Simulation summary

We ran ωB97M-V//ωB97X-D3(BJ) on the gas-phase dissociative ionization e⁻ + MoCp2Cl2 → MoCp2Cl + Cl⁺ + 2 e⁻ (remark: not checked against measurements) and found that its thermochemical threshold at 0 K is 15.81 eV.